Simulation summary

| Crystal | Symmetry | System | Method | Result |
|---|---|---|---|---|
| orthorhombic NbRu<sub>2</sub> | Immm | - | HSE06 | density of electronic states g(E) within roughly 0.2 eV on either side of the Fermi level 0.937 states/eV per atom; mean magnitude of the group velocity on the Fermi surface 4.578 10⁵ m/s |
| Ge6SiC | R3m | -1% uniaxial strain along [0001] | MS-B86bl | density of electronic states g(E) within roughly 0.2 eV on either side of the Fermi level 0.061 states/eV per atom |